Formula  Space group  Method  Remark  Formation energy from the elements [eV per atom]
ordered CoSn0.25Ge1.75  P-43m  PBEsol  -  -0.2
Hg4SSe2Te  P-4m2  PET-OMat-S (machine-learned potential)  -  -0.2
Na2CdSnS4  I-4  r2SCAN  -  -1.0
LaTaO4  C2/c  LDA  doubtful: it includes the strain energy of another functional's geometry  -3.6
Ta2CO  P4/mmm  r2SCAN+rVV10  -  -0.9
TiSnGe2O8  Imm2  r2SCAN  -  -2.2
HfGaSe  P4/nmm  MACE-MPA-0 (machine-learned potential)  -  -0.9
MgZn3SeSTe2  Pm  PBEsol  -  -0.6
Ba4PC  P2/m  optB86b-vdW  doubtful: it includes the strain energy of another functional's geometry  -0.2
SrCaIn2Sn8  C2/m  HSE06  -  -0.2
VTa3CN3  P3m1  LDA  -  -1.2
Co2GeS4  I-42m  TM  doubtful: it includes the strain energy of another functional's geometry  -0.4
ScTlS2  R-3m  TPSS  doubtful: it includes the strain energy of another functional's geometry  -1.4
Nb2CSb  R-3m  HSE06  doubtful: it includes the strain energy of another functional's geometry  -0.5
HfScCu  I4mm  AM05+SOC  doubtful: it includes the strain energy of another functional's geometry  -0.1
MoIrNiZn  I-4m2  LDA  -  -0.1